DFT results

We ran PBEsol on HSE06 geometries on Ca on the Al site (CaAl) in alpha-aluminum oxide (R3̄c) (charge +2, spin 3/2, about C3 symmetry, nucleus: O with 3 Al at 1.87 to 1.95 Å, 1 O at 2.14 Å and 1 Ca at 2.16 Å, 2.14 Å from the atom with the most spin, mean of 3 alike) (remark: the ground state is unsure) and found that its isotropic ¹⁷O hyperfine coupling a is -13.4 MHz, its axial ¹⁷O hyperfine coupling b (A∥ = a + 2b) is -19.9 MHz, its quadrupole coupling eQVzz/h of ¹⁷O is -5.07 MHz and its net spin on the atom (in its Voronoi cell) is 0.371 electrons.
We ran DD-PBE0 on HSE06 geometries on Al on Hf's site next to Sn on Hf's site in monoclinic HfO2 (P21/c) (charge 0, spin 1/2, about C1 symmetry, nucleus: O with 1 Al at 2.11 Å, 1 Hf at 2.28 Å and 1 Sn at 2.28 Å, with the most spin) (remark: a lower, rearranged state exists) and found that its isotropic ¹⁷O hyperfine coupling a is -46.7 MHz, its axial ¹⁷O hyperfine coupling b (A∥ = a + 2b) is -127 MHz, its quadrupole coupling eQVzz/h of ¹⁷O is -14.0 MHz and its net spin on the atom (in its Voronoi cell) is 0.870 electrons.